First-principles data

With r²SCAN+U shifted to the HSE06 gap, we obtain for CoSiF<sub>6</sub> [No. 148] a refractive index extrapolated to infinite wavelength of 1.44, a high-frequency dielectric constant of 2.06, a real refractive index (589 nm) of 1.44, a birefringence in the long-wavelength limit of 0.004, a refractive-index anisotropy at 589 nm of 0.004 and an Abbe value of 110.
With r²SCAN, we obtain for PuOs2 [Fd-3m] a Drude plasma frequency of 2.87 eV, a Fermi velocity v<sub>F</sub> (rms) of 1.70 ×10⁵ m/s, an interconnect figure of merit ρλ of 12.4 ×10⁻¹⁶ Ω m² and a transport spin polarisation of -3 %.
With HSE06, we obtain for NiO<sub>2</sub> [No. 186] a calculated direct gap E<sub>g</sub>^dir of 2.78 eV and a calculated E<sub>g</sub>^SOC of 2.52 eV.
With r²SCAN, we obtain for Ru<sub>2</sub>CoHfC [No. 123] a DOS at the Fermi level (SOC included) of 0.26 per eV per atom and a cohesion energy calculated with SO coupling of 6.40 eV/atom.